First-principles data

With GGA-PBEsol, we obtain for a neutral O interstitial in YIn7 in Fm-3m (32-atom cell) an electronic DOS in a window of about ±0.4 eV centered on the Fermi energy of 0.476 states/eV per atom.
With r²SCAN, we obtain for iridium at the manganese position (Ir_Mn) in Heusler MnCo2Ge (doped with 12.5% iridium) an electronic DOS in a window of about ±0.4 eV centered on the Fermi energy of 0.351 states/eV per atom, a spin polarization near E_F of 37.33 %, a total spin moment per cell of 41.91 μ_B and a largest atomic spin magnetic moment of 3.377 μ_B.